Computed values

Ru_i in amorphous GeSe, charge +4, Fermi level at mid-gap, mean over cells' lowest sites by PBEsol on r2SCAN geometries (remark: not checked against measurements; a learned potential made the glass; charge or spin leaves the guest in some cells) → E_sol (ref. bulk Ru) 1.08 eV, incorporation energy relative to an isolated Ru atom -6.69 eV